DFT results

[r²SCAN] Be1 Mg1 O3 Zn1 in P6_322, No. 182: formation energy = -2.36 eV/atom
[r2SCAN+rVV10] Na4Cd2Bi2O in I4/mmm, (001) surface: surface energy per unit area = 0.50 J m-2
[r²SCAN] As4 Ba2 Mo1 Sn1 in Pnma, No. 62: theoretical density = 5.07 g cm⁻³, signed distance to the hull of all other phases (positive above) = 111 meV/atom, E_coh = 3.78 eV/atom
[r²SCAN] Mn3Ni in P63/mmc: modulus of rigidity (G) = 65 GPa, Young's modulus = 164 GPa
[HSE06+D3] (CH4ON2)2(As4O6) in P-4m2, No. 115: formation energy = -0.73 eV/atom
[r2SCAN+U] Au2 Mn2 O5 in P2/c, No. 13 (remark: the magnetic order is undecided): net magnetization = 0.00 μ_B/atom
[PBEsol+DMFT at 600 K with a fixed double counting] Sc3FeC4 in Immm, double counting: fixed, bands: pbesol, kelvin: 600: relative DMFT spectral weight of the magnetic ions at the poorer gap edge (taken as 0 for no gap or a gap set by a wide band) = 0.00 %
[PBEsol+DMFT at 600 K with a fixed double counting, paramagnetic] Fe1 Ge1 Nb1 in Pnma, No. 62, double counting: fixed, bands: pbesol, kelvin: 600: calculated paramagnetic-phase band gap from dynamical mean-field theory = 0.0 eV, m*/m_DFT from DMFT = 3.30, DMFT-calculated electronic heat capacity coefficient per f.u. = 44.7 mJ/(mol K²), largest long-lived local moment along one axis in paramagnetic DMFT = 1.40 μB, largest instantaneous local magnetic moment along one axis from DMFT = 2.13 μB
[r²SCAN] Co1 Cr1 Ru1 Si1 in F-43m, No. 216: modulus of rigidity (G) = 90 GPa, Young's modulus = 241 GPa
[HSE] Na2 O7 Se2 in Pnma, No. 62: cell volume per atom = 17.2 Å³ per atom
[r2SCAN+U] Co3 Cu2 O4 in P2, No. 3: formation energy = -0.91 eV/atom
[r2SCAN+U+rVV10] Ni2 O6 Ru1 Sn1 in R3, No. 146 (remark: the magnetic order is undecided): maximum atomic magnetic moment μ_max = 1.68 μB, saturation magnetization = 0.06 T, min(E_non-FM) − EFM = -60 meV per magnetic atom
[r²SCAN] Br6 Ca1 Cd2 in P-31m, No. 162: net magnetization = 0.00 μ_B/atom
[r2SCAN+rVV10] Zn2In2Se5 in C2: theoretical density = 5.39 g cm⁻³, signed distance to the hull of all other phases (positive above) = 11 meV/atom, E_coh = 3.21 eV/atom
[r²SCAN] Mn2Si in Fm-3m: theoretical density = 4.63 g cm⁻³, signed distance to the hull of all other phases (positive above) = 214 meV/atom, E_coh = 3.84 eV/atom; vs experiment: Mn2Si (phase not stated): density 6.2 g/cm³ (288 K)
[r²SCAN] YAu3O6 in C2/c: cell volume per atom = 14.0 Å³ per atom
[r²SCAN] Ni1 Pd5 Te1 in P4/mmm, No. 123: cell volume per atom = 16.5 Å³ per atom
[HSE] Nb2 O3 in R-3, No. 148: calculated smallest direct gap = 0.62 eV
[r2SCAN+rVV10] Ru1 S3 Ti1 in Pm, No. 6: calculated energy band gap = 0.40 eV
[r²SCAN] perovskite BiCu3Fe4O12: theoretical density = 6.89 g cm⁻³, signed distance to the hull of all other phases (positive above) = 18 meV/atom, E_coh = 4.57 eV/atom, Fermi-level density of states = 0.16 per eV per atom
[r2SCAN+rVV10] Al3 La1 O6 in C2/c, No. 15: cell volume per atom = 11.3 Å³ per atom
[r2SCAN+rVV10] Al2 F8 O2 in I4_1, No. 80: cell volume per atom = 10.1 Å³ per atom
[r²SCAN] Ca5 In2 P6 in Pbam, No. 55: net magnetization = 0.00 μ_B/atom
[r²SCAN] C3 Cr2 Ga1 Ti2(10-11) surface in P6_3/mmc, No. 194: surface energy per unit area = 2.15 J m-2